DFT results

Task: estimate the r²SCAN result for Ba$_2$Nb$_2$TeO$_{10}$ in Pbca.
Answer: ΔE$_f$ -2.7 eV per atom

Task: estimate the r2SCAN+rVV10 result for KZnScCl$_6$ in P$\bar{3}$1c.
Answer: minimum zinc–chlorine bond distance d$_{min}$ 2.46 angstrom, minimum scandium–chlorine bond distance d$_{min}$ 2.49 angstrom and minimum potassium–chlorine bond distance d$_{min}$ 3.08 angstrom

Task: estimate the r²SCAN result for BaSrGa$_2$ in Amm2.
Answer: barium site moment 0.04 μ_B

Task: estimate the r²SCAN result for MgZr2Sn in I4/mmm.
Answer: ΔE$_f$ -0.4 eV per atom

Q: What does r²SCAN give for AgAu2In2 in Pmmn?
A: The interband contribution to ε$_2$ at 3 eV is 9.3 and the interband contribution to ε$_2$ at 5 eV is 3.4.

Q: What does r²SCAN give for ScPd2In7 in I4/mmm?
A: The spectral extent of optical hyperbolicity is 0.00 eV and the average interband ε₂ between 800 and 2500 nm is 40.

Q: What does r2SCAN shifted to the HSE06 gap give for CsMoO$_2$F$_3$ in Imma?
A: The refractive index for 589 nm light polarised parallel to the a-axis is 1.84, the refractive index at 589 nm for light polarized along b is 1.60 and the index of refraction for c-polarized light (589 nm) is 1.70.

Q: What does r²SCAN give for Y$_2$Zn$_4$Ga$_3$Al in P$\bar{4}$m2?
A: The ρλ along the worst axis is 24.8 ×10⁻¹⁶ Ω m².

Q: What does r²SCAN give for PbLu$_2$F$_8$ in C2/m?
A: The m$_e$* at 25° from [10$\bar{1}$] is 0.58 m0, the electron effective mass along [010] is 1.8 m0 and the m$_e$* at 3° from [101] is 1.9 m0.

Q: What does r2SCAN+U give for CsK$_2$V$_3$F$_{12}$ in P$\bar{1}$?
A: The K quadrupolar coupling constant C$_Q$ (absolute value) is 1.25 MHz and the highest zero-field quadrupole resonance frequency of the K nuclei is 0.663 MHz.

Q: What does r²SCAN give for BaFe$_3$Sn$_6$ in Cmcm?
A: The atomic volume is 23 Å³ per atom.

Task: estimate the r²SCAN result for Ba$_2$Pt in P4$_2$/mnm.
Answer: average Bader charge of Ba 0.94 e and average Bader charge of Pt -1.88 e

Task: estimate the r²SCAN result for ScMgIn$_6$ in P4/mmm.
Answer: real permittivity ε′ at 633 nm -25 and ε$_2$ at 633 nm 25

Q: What does r²SCAN give for Cu3Ga in I4/mmm?
A: The atomic volume is 12 Å³ per atom.

Task: estimate the r²SCAN result for Ruddlesden–Popper Na$_2$Eu$_2$Ti$_3$O$_{10}$.
Answer: modulus of rigidity (G) 66.4 GPa, Young's modulus of elasticity 170 GPa, transverse contraction ratio 0.28, density 5.26 g/cm³, hydrostatic bulk modulus 128 GPa and universal anisotropic index 0.62

Task: estimate the r²SCAN result for Hf$_2$Cu$_2$Be$_{15}$ in R$\bar{3}$m.
Answer: atomic volume 10 Å³ per atom